Calculated properties

## HoTiSi (No. 129)
r²SCAN results
B$_{0}$: 97 GPa

## MnPt$_{2}$Zn (No. 123)
r²SCAN results
ε″ (interband, 3 eV): 13
ε″ (interband, 5 eV): 6.9

## PtGaSb (No. 216)
r²SCAN results
ε″ (interband, 3 eV): 19
ε″ (interband, 5 eV): 7.9

## Mg$_{3}$NiAl$_{3}$Si$_{2}$ (No. 189)
r²SCAN results
orbital-resolved DOS at E$_{F}$ for Ni 3d (eV⁻¹ per Ni atom): 0.073
orbital-resolved DOS at E$_{F}$ for Al 3p (eV⁻¹ per Al atom): 0.16
orbital-resolved DOS at E$_{F}$ for Si 3p (eV⁻¹ per Si atom): 0.37

## Ba2LaYSe4 (P2/m)
r²SCAN+rVV10 results
ε″ (interband, 3 eV): 0.35
ε″ (interband, 5 eV): 6.0

## SrMg$_{4}$Al (No. 51)
r²SCAN results
elastic constant C$_{44}$: 27.6 GPa
elastic constant C$_{55}$: 18.8 GPa
elastic constant C$_{66}$: 41.8 GPa

## ordered LaIn$_{0.5}$Ga$_{0.5}$ (No. 225)
r²SCAN results
CIE L*: 83
CIELAB red-green coordinate a*: -5
yellowness (b*): 3
chroma in the CIE L*a*b* colour space: 5

## CrRh$_{2}$Zn (No. 123)
r²SCAN results
atomic volume: 13.4 Å^3/atom

## Y$_{4}$AsPSe$_{2}$ (No. 10)
r²SCAN results
average net Bader charge per Y atom: 1.78 e
average net Bader charge per As atom: -1.97 e
average net Bader charge per P atom: -2.08 e
average net Bader charge per Se atom: -1.53 e

## Ba$_{8}$FeNb$_{6}$O$_{24}$ (No. 12)
r²SCAN+U results
average Bader volume of Ba: 21.7 Å³
average Bader volume of Fe: 9.3 Å³
average Bader volume of Nb: 9.1 Å³
average Bader volume of O: 13.2 Å³

## TiPtZn (P-62m)
r²SCAN results
principal component of the electric field gradient at the titanium site: -1.71 ×10²¹ V/m²
EFG asymmetry (Ti): 0.15
absolute value of eQV_zz/h at the titanium nucleus: 10.2 MHz
highest NQR transition frequency for Ti: 2.18 MHz
principal component of the electric field gradient at the zinc site: 4.46 ×10²¹ V/m²
EFG asymmetry (Zn): 0.37

## Na$_{2}$FeIO$_{6}$ (No. 14)
r²SCAN results
unsigned on-site spin magnetic moment (Fe, w/ SOC): 3.87 μB